Computed values

formula; case; method; remark; common logarithm of the net per-site reaction rate in s⁻¹ at 150 °C, competition from other reactions ignored; common logarithm of the net per-site reaction rate in s⁻¹ at 250 °C, competition from other reactions ignored; common logarithm of the net per-site reaction rate in s⁻¹ at 350 °C, competition from other reactions ignored
amorphous HfO₂ with 6.7×10¹⁴ OH/cm²; "reaction O-H* + HfCp(OMe)3 → O-Hf(C5H5)(OMe)2* + MeOH (HfCp(OMe)3 = (cyclopentadienyl)trimethoxohafnium) at a full inhibitor layer of (dimethylamino)trimethylsilane (bound by SiMe3(NMe2) + H* → SiC3H9* + C2H7N; 2.5 per nm²), 1.19 nm² supercell, gas pressure 10 Pa"; transition-state theory on HSE06-D3(BJ)//r²SCAN+rVV10; "not checked against measurements; one patch of a glass that a learned potential made; with estimated vibrations"; -9.5; -9.1; -8.8
bare TiN(100); "reaction RuCpEt(CO)2 → Ru(C5H5)(CO)2* + Et* (RuCpEt(CO)2 = dicarbonyl(cyclopentadienyl)(ethyl)ruthenium) at a full inhibitor layer of butanethiol (bound by BuSH → C4H9S* + ½ H2; 5.6 per nm²), 1.78 nm² cell, gas at 10 Pa"; transition-state theory on optB88-vdW//r²SCAN+rVV10; "not checked against measurements; from a constrained structure, not a true saddle; its electronic state is in doubt; the final products' energy is unknown; the reference layer relaxed to a lower form; with estimated vibrations"; -62.0; -50.3; -42.2